Simulation summary

Compound & Symmetry & System & Theory & Remark & Result \\
\hline
gaseous B(OMe)3⁺ & - & doublet, cation of: trimethoxyborane & ωB97X-D3(BJ) & - & shortest center-to-ligand B-O distance 1.318 Å; center-to-ligand d$_{max}$(B–O) 1.507 Å; O-B-O bond angle (min.) 113 degrees; maximum O–B–O valence angle 130 degrees \\
Ni2Si & Pnma & (110) surface, outer planes as cut: Ni/Ni/Ni/Ni at depths of 0.0/0.4/0.6/1.0 Å, axes: 5.0 × 3.7 × 7.0 Å & rev-vdW-DF2 & not checked against measurements & surface energy γ (at mid-range chemical potentials) 2.59 J/m^2; surface energy γ (Si-poor limit) 2.44 J/m^2; surface energy γ (Si-rich limit) 2.75 J/m^2 \\
an isolated pair of neutral F and Zr atoms & - & lowest electronic state found, relative to the separate atoms & scalar-relativistic PBE0 & not checked against measurements & interaction energy at a separation of 0.45 Å 995.9 eV; interaction energy at a separation of 0.5 Å 743.5 eV; interaction energy at a separation of 0.6 Å 423.6 eV; interaction energy at a separation of 0.7 Å 238.9 eV; interaction energy at a separation of 0.8 Å 135.1 eV; interaction energy at a separation of 0.9 Å 77.74 eV \\
amorphous indium gallium oxide with an atomic In:Ga ratio of 2:1 & - & Ga atom (bonded to 5 O; to 4 O without the defect; 2.52 Å from the defect) at interstitial H (charge +1; as a hydroxyl; nearest metals Ga at 2.3 Å, Ga at 2.5 Å, In at 2.7 Å, In at 3.1 Å and In at 3.3 Å) & DFT-r2SCAN & not checked against measurements; a learned potential made the glass; includes a lasting rearrangement of the glass; without the cell's charged background, about 0.2 eV higher per unit of positive charge; with the core hole its sign may differ & initial-state Ga 1s core-level binding energy shift relative to the Ga average in the defect-free film 0.26 eV; initial-state Ga 1s core-level binding energy shift relative to the same atom in the defect-free structure 0.00 eV \\
gaseous GeMe(OMe)3 & - & name: trimethoxy(methyl)germane & ωB97M-V//ωB97X-D3(BJ) & not checked against measurements & ionization energy without geometry relaxation 9.99 eV; adiabatic ionization potential 9.22 eV \\
VN & P-6m2 & H migration by the interstitial mechanism, no tunneling, in the fastest direction, along [001] & r²SCAN + harmonic transition-state theory & not checked against measurements & log10 of the diffusion coefficient in m²/s at 100 °C -17.1; log10 of the diffusion coefficient in m²/s at 400 °C -11.8; log10 of the diffusion coefficient in m²/s at 800 °C -9.4; effective activation energy of diffusivity, −k$_{B}$ d(ln D)/d(1/T), at 400 °C 0.88 eV; log₁₀ of the diffusivity prefactor in m²/s at 400 °C -5.2 \\
gas-phase dissociative electron attachment e⁻ + Al(OEt) → Al + OEt⁻ & - & - & r²SCAN-D4//ωB97X-D3(BJ) & not checked against measurements & 0 K thermochemical threshold energy 3.28 eV \\
Ru & P63/mmc & Ir on Ru's site at the top of the slip by 1/3[1-100] on (0001) & DFT-r2SCAN & - & Q$_{Bader}$(Ir), site nearest the fault plane -0.44 e; nearest-neighbour distance of Ir at the site closest to the fault plane 2.641 Å; Bader charge of Ir far from the fault -0.43 e; Ir nearest-neighbour distance far from the fault plane 2.648 Å; relaxation volume far from the fault 0.6 Å3 \\
single gas-phase pair of neutral F and La atoms & - & lowest potential curve found, separated-atom asymptote set to zero & scalar-relativistic LDA & not checked against measurements & interaction energy at a separation of 0.6 Å 539.9 eV; interaction energy at a separation of 0.7 Å 328.5 eV; interaction energy at a separation of 0.8 Å 194.4 eV; interaction energy at a separation of 0.9 Å 112.2 eV; interaction energy at a separation of 1 Å 63.55 eV; interaction energy at a separation of 1.1 Å 35.07 eV \\
the gas-phase dissociative electron attachment e⁻ + IrCl(CO) → Ir(CO)⁻ + Cl & - & - & B2GP-PLYP-D3(BJ)//ωB97X-D3(BJ) & not checked against measurements; includes a large, rough spin-orbit shift & 0 K thermochemical threshold energy 1.78 eV \\
dissociation of MoO(NH)* into MoO* and NH* on Mo/N-terminated β-Mo$_{2}$N(001) & - & - & rev-vdW-DF2 & this method puts whole depositions too far uphill & energy change of the surface reaction, each species adsorbed on its own 0.89 eV \\
Ba-substituted polar orthorhombic HfO$_{2}$ with Ba on 6.25% of cation sites and 3.12% of the O sites vacant to compensate it & - & zero stress, single Hf$_{30}$Ba$_{2}$O$_{62}$ SQS, lowest-energy unconstrained switching path found, 32 f.u. reversed & DFT-r2SCAN & not checked against measurements & polarization reversal barrier 28.7 meV per formula unit \\
Nb$_{3}$Al$_{2}$C & P4$_{1}$32 & at the r2SCAN equilibrium geometry & HSE06 + Boltzmann transport with a constant relaxation time & the same calculation in r2SCAN missed its lab check on Hall coefficients for a constant mean free path & ordinary Hall coefficient for ω$_{cτ}$ ≪ 1 at 295 K (R$_{H}$ < 0 for electrons) -8.47 ×10⁻¹⁰ m³/C \\
EtSH adsorbed on amorphous Al2O3 with 7.2 F per nm² & - & intact molecule, surface coverage 0.90 nm^-2 & RPBE-D3//r²SCAN+rVV10 & not checked against measurements; one small patch, and a learned potential made the glass; the surface is metastable, as it has a lower form; a bond of the surface opens & E$_{ads}$ (negative for stable adsorption) -1.25 eV \\
reaction Mo((CH3)3CN)2(N(CH3)2)2* → Mo(CH3C(CH2)(CH3)N)((CH3)3CN)(N(CH3)2)2* + H* on Mo(110) precovered with 11.4 Si per nm² & - & periodic surface cell of 1.75 square nanometres & optB88-vdW//rev-vdW-DF2 & the same calculation in rev-vdW-DF2 missed its lab check on clean surfaces' barriers; the surface itself rearranges & energy barrier for the surface reaction from the adsorbed initial state 1.58 eV \\
CH$_{3}$OH adsorbed on Rh(111) with a precoverage of 6.0 CO nm⁻² & - & periodic surface cell of 1.01 square nanometres & rev-vdW-DF2 & - & minimum bond length from adsorbed-species oxygen to surface rhodium 2.18 Å; d$_{max}$(C-H) within the adsorbate 1.10 Å; internal C-O bond length of the adsorbate 1.45 Å; internal O-H bond length of the adsorbate 0.99 Å \\